Simulation summary

hydroxylated monoclinic HfO2(-111) with terminal and bridging OH densities of 2.3 and 2.3 nm⁻² respectively, band of the bend of OH bonded to Hf (mixed with the torsion of OH bonded to Hf; the lower in wavenumber of 2 such; one mode per cell) at the reacting site after the step Mo(CO)6 → Mo(CO)5* + CO, 1.3 nm² surface cell | r2SCAN+rVV10 (remark: not checked against measurements; the product may have lower forms; less sure, as it couples to atoms that were held) | out-of-plane IR intensity per cell: 13 km/mol
H/Si(110) (H-capped everywhere but the reacting site), band of the Si-H stretch of SiH bonded to three Si (one mode per cell) at the reacting site after the step SiH2CH3* → SiH* + CH4(g) (at two bonded surface atoms (Si-SiH2CH3 and Si-H)), 1.3 nm² surface cell | r2SCAN+rVV10 (remark: not checked against measurements; this method's intensities are noisy on Si and Ge, and weak ones by twofold or more; the product may have lower forms) | out-of-plane IR intensity per cell: 5.7 km/mol
β-Si3N4(0001) with 6.0 NH2 and 6.0 NH per nm², band of the antisymmetric Mo-F stretch of F bonded to Mo (mixed with the motion of the slab's own bonds; wag of NH2 bonded to Si; one mode per cell) at the reacting site after the step N-H* + MoF6 → N-MoF5* + HF, 1.5 nm² cell | rev-vdW-DF2 (remark: not checked against measurements; the product may have lower forms; less sure, as it couples to atoms that were held) | out-of-plane IR intensity per cell: 2.7 km/mol
α-cristobalite SiO2(101) with 4.9 Si-CH3 per nm², band of the symmetric C-H stretch of CH3 bonded to Si (8 modes per cell), 1.6 nm² surface cell | rev-vdW-DF2 (remark: not checked against measurements) | out-of-plane IR intensity per cell: 9.6 km/mol